## amorphous multicomponent oxide with In, Ga and Zn cations in a mole ratio of 2:1:1, O atom (bonded to 2 In, 1 Ga and 1 Zn at 1.83 to 2.31 Å), quenched structure 3, no defects
HSE06 on r2SCAN geometries results
remark: such values missed their lab check; a learned potential made the glass
¹⁷O quadrupolar coupling constant C_Q: 3.19 MHz